{"formula": "0.25 ML O(fcc)/Ir(111)-(2×2)", "case": "surface Ir atom (bonded to O and 9 Ir, and to Sn of the adsorbate; 1.2 Å below the adsorbate-free surface's top heavy atom; one of 3 alike) beside reacted SnCl4 (split into ClSn (on Ir) and 3 × Cl (on Ir)), θ = 0.98 nm⁻²", "xc": "PBEsol ΔSCF on r²SCAN+rVV10 geometries", "remark": "its lab check passed, but had no case like this; other products may be lower", "Ir 4f7/2 binding energy (referenced to the Fermi level, calibrated to one measured line) [eV]": 60.62, "Ir 4f7/2 binding energy shift relative to the substrate peak [eV]": -0.18}
{"formula": "SrHfO3 (perovskite, 8 f.u. cell, 1 Sc in place of Hf, 1 F in place of O)", "case": "lowest-energy config. found, stress = 0, SG P1, pseudocubic a ≤ b ≤ c", "xc": "r²SCAN+rVV10", "remark": "this method missed its lab check", "soft TO mode frequency for E ∥ a [cm⁻¹]": 211, "relative weight of the soft mode in the phonon part of the permittivity (E ∥ a)": 0.13}
{"formula": "acid hydrolysis of the Si–F bond in Si(OH)3-F by aqueous H3O⁺", "case": "associative pathway, 4 additional explicit waters, etchant concentration 1 mol/L", "xc": "r²SCAN-D4/SMD//B3LYP-D4", "remark": "this method missed its lab check; probably too high, as the hydronium must stay beside the bond", "maximum Gibbs energy rise from the reactants or any minimum to a later transition state at 25 °C [kJ mol⁻¹]": 79.3, "log10(k_Eyring/s⁻¹) per bond at 25 °C with 1 mol/L etchant": -1.1}
{"formula": "reactant complex of the gas-phase abstraction SiH(N(CH3)2)3 + Br → Si(N(CH3)2)3 + HBr", "case": "multiplicity = 2", "xc": "ωB97X-D3(BJ)", "distance between the Si and H atoms whose bond is broken in the reaction [Å]": 1.48, "bond order (Mayer) of the Si–H bond broken on going from reactants to products": 1.00, "Br–H distance (bond formed in the reaction) [Å]": 3.13, "MBO of the Br–H bond that forms in the reaction": 0.00}
{"formula": "a-In–Ga–Zn–O with cation ratio In:Ga:Zn = 1:3:6", "case": "O atom (neighbours Ga at 1.83 Å (which has 4 O), Zn at 1.89 Å (4 O), In at 2.08 Å (3 O); 3.51 Å from the defect) at an O vacancy holding one H (charge 0; as H on metal; the missing O was bonded to 4 Zn; nearest metals Zn at 1.8 Å, Zn at 2.2 Å, Zn at 2.8 Å, Zn at 2.9 Å and In at 3.4 Å)", "xc": "LAK on r²SCAN geometries", "remark": "a learned potential made the glass; it may ionize in a larger cell; this form is never the stable one in HSE06", "spin-up minus spin-down s-electron count in the atomic PAW sphere [electrons]": 0.010, "spin-up minus spin-down p occupancy of the atom's PAW sphere [electrons]": 0.064}
{"formula": "As substituting for Si at the coincidence interface of tetragonal MoSi2(110) with O-terminated α-quartz SiO2(0001)", "case": "substituting on the most open Si site, one solute atom per 1.59 nm², matched at 9:7 surface cells, rotated by 19°, SiO2 strained by 4.4% and 4%", "xc": "r2SCAN", "remark": "not checked against measurements; an idealized interface, with no sites tried inside the SiO2; the partner has distorted", "segregation energy from substitutional solution in the MoSi2 bulk (negative when the solute is bound) [eV]": -1.01}
{"formula": "clean (001) surface of silicon with 2×1 periodicity", "case": "reaction Bi (second layer) + Si (top layer) → Bi (top layer) + Si (second layer) (direct exchange between the top two layers; the two bonded atoms swap places directly, with no adatom or vacancy to help), 2.36 nm² slab cell", "xc": "transition-state theory on RPBE//r²SCAN+rVV10", "remark": "not checked against measurements", "common logarithm of the rate constant in s⁻¹ for going from an intermediate over the barrier at 400 °C": 9.4, "common logarithm of the rate constant in s⁻¹ for going from an intermediate over the barrier at 600 °C": 10.3, "common logarithm of the rate constant in s⁻¹ for going from an intermediate over the barrier at 800 °C": 10.9, "common logarithm of the rate constant in s⁻¹ for going from an intermediate over the barrier at 1000 °C": 11.2}
{"formula": "Na-doped KTaO3 perovskite (4 Na replacing K per 8 f.u.)", "case": "one special quasirandom structure, stress-free", "xc": "HSE06 on r²SCAN+rVV10 geometries", "remark": "not checked against measurements", "energy with respect to 0.5 KTaO3 + 0.5 NaTaO3 in their perovskite phases [meV per formula unit]": 44.5}
{"formula": "layered hexagonal phase of GaN containing beryllium at 16.7% and silicon at 16.7% of the cation sites, constrained to stay flat", "case": "unstressed, disorder represented by a single Ga32Be8Si8N48 quasirandom cell", "xc": "HSE06 on r²SCAN+rVV10 geometries", "remark": "not checked against measurements", "valence band top measured from that of the wurtzite phase, using anion alignment [eV]": 0.45, "CBO with respect to the wurtzite phase (anion-aligned, positive if higher than in wurtzite) [eV]": -0.17}
{"formula": "shorted FeCAP made of (001)-oriented Pca21 Hf0.5Zr0.5O2 and (111)-oriented, titanium-terminated TiN electrodes", "case": "8 cation planes thick, ordered alloy, rock-salt TiN strained to fit the film, abrupt single-domain model, polarization counted from cubic fluorite, with 1/2 O removed and 1/2 F added for each outermost cation at its top interface", "xc": "TASK on r²SCAN+rVV10 geometries", "remark": "not checked against measurements; such voltages were far off in lab checks, mostly with the wrong sign", "built-in potential at zero displacement field (top minus bottom electron barrier) [V]": 0.22}
{"formula": "AlN (aluminum nitride)", "case": "vacancy–Sc complex (V_{Al}–Sc_{Al}), net spin moment: 2 μB for charge -1, 1 μB for charge -2", "xc": "HISS", "mass-weighted displacement ΔQ between charge states -1 and -2 [amu^½ Å]": 1.30, "maximum atomic displacement between charge states -1 and -2 [Å]": 0.14}
{"formula": "N on O's site near the interface of amorphous Al2O3 on amorphous InGaZn4O7", "case": "0.3 Å into the amorphous Al2O3 from interface 1", "xc": "HISS", "remark": "one site in one model; the same calculation in HSE06 missed its lab check", "thermodynamic transition level ε(+1/-1) relative to the valence band maximum of amorphous InGaZn4O7 [eV]": 1.67}
{"formula": "bare Ru(0001)", "case": "band of the Si-H stretch of SiH bonded to three Ru (one mode per cell) at the reacting site before the step Cl* + SiH3* → SiH3Cl (earlier: SiH3Cl dissociates at its bond to Cl), 1.0 nm² cell", "xc": "PBEsol", "remark": "not checked against measurements", "IIR per cell (E ⊥ surface) [km/mol]": 22}
{"formula": "the reaction RuO(OH)* → RuO2* + H* on Al/Ru-terminated RuAl(110)", "xc": "rev-vdW-DF2", "remark": "this method puts whole depositions too far uphill", "ΔrE for separately adsorbed species [eV]": -0.14}
{"formula": "gas-phase oxygen transfer MoCp(CO)(NO) + N2O → MoOCp(CO)(NO) + N2", "xc": "ωB97X-D3(BJ)", "distance between the newly bonded Mo and O atoms in the first product [Å]": 1.72, "BO_Mayer(Mo–O) of the new bond in product 1": 1.87, "Hirshfeld atomic charge of molybdenum in product 1 [e]": 0.58}
{"formula": "the reaction Al(N(CH3)2)I2* → Al(N(CH3)2)I* + I* on Al/Cu-terminated θ-CuAl2(101)", "xc": "rev-vdW-DF2", "remark": "this method missed its lab check", "forward barrier Ea,fwd, referenced to the adsorbed reactant [eV]": 0.13, "ETS − E(gas-phase reactant) [eV]": -2.17}
{"formula": "NiSi (nickel silicide)", "sg": "Pnma, no. 62", "case": "V_Si–C complex, C coordinated by 5 Ni, vacancy formation energy included, C from CH4 releasing H2, removed Si referenced to elemental Si", "xc": "RPBE on rescaled r²SCAN geometries", "remark": "not checked against measurements", "solution energy E_sol excluding zero-point energy [eV]": 4.70, "energy of dissolution (r2SCAN ZPVE included) [eV]": 4.13}
{"formula": "monoclinic HfO2", "sg": "P21/c", "case": "Lu on Hf's site next to Ta on Hf's site, in its lowest form at each charge", "xc": "HSEsol", "remark": "the supercell may bias an open shell's anisotropy; not checked against measurements", "dE_f/dε_∥ ((001) biaxial strain, tension positive, charge state +1, EF = E_VBM) [meV/%]": -27, "dE_f/dε (uniaxial stress ∥ [100], tensile ε > 0, q = +1, EF = E_VBM) [meV/%]": 8}
{"formula": "Al(CH3)2Cl* dissociation to Al(CH3)2* and Cl* on the Al/Co-terminated CoAl(110) surface at a preadsorbed CH3 coverage of 6.6 nm⁻²", "case": "simulation cell of 0.91 nm² in the surface plane", "xc": "rev-vdW-DF2", "remark": "this method missed its lab check on clean surfaces' barriers; the barrier may be too high, as the path starts above the reactants' lowest state; the saddle has no imaginary mode on a rigid slab; the layer rearranges into a higher form than its reference, and a lower one may exist; the clean surface's value is doubtful", "ΔETS relative to the clean surface (gas-phase reference for both) [eV]": 1.79}
{"formula": "[Hf(C7H4O3)(OH)4]2- in aqueous media", "case": "octahedral, singlet, ligand bound by 1 carboxyl O and 1 phenolic O; ligand, in any protonation state: salicylate", "xc": "ωB97M-V/SMD//B3LYP-D4 with no outer waters", "bond order (Wiberg) between Hf and the ligand phenolic O": 0.52, "WBI(Hf–O_carboxyl)": 0.43, "smallest WBI between Hf and coordinated OH⁻": 0.66, "maximum hafnium–hydroxide bond order (Wiberg)": 0.71}
{"formula": "interstitial F in amorphous Ga-Zn oxide (Ga:Zn = 1:5)", "case": "mean over sites", "xc": "HSE06 (relaxed in HSE06)", "remark": "a learned potential made the glass; not checked against measurements; a lower hop is often missed; one hop doesn't show how mobile it is", "lowest F hopping barrier, q = -1 [eV]": 0.80}
{"formula": "the gas-phase ion-pair formation e⁻ + MoCl5(py) → MoCl4(py)⁺ + Cl⁻ + e⁻", "case": "py: pyridine", "xc": "ωB97M-V//ωB97X-D3(BJ)", "remark": "not checked against measurements", "thermodynamic threshold energy at 0 K [eV]": 6.27}
{"formula": "HfC (hafnium carbide)", "sg": "Fm-3m, no. 225", "case": "Ru diffusion via vacancies, occupying the Hf lattice site, associated with a missing Hf atom", "xc": "optB86b-vdW on r²SCAN geometries", "remark": "not checked against measurements", "solute–vacancy binding energy (positive = attractive) [eV]": 1.14}
{"formula": "gas-phase ion-pair formation e⁻ + FeCpMe(CO)2 → FeCp(CO)2⁺ + CH3⁻ + e⁻", "xc": "ωB97M-V//ωB97X-D3(BJ)", "remark": "not checked against measurements", "thermodynamic threshold energy at 0 K [eV]": 8.58}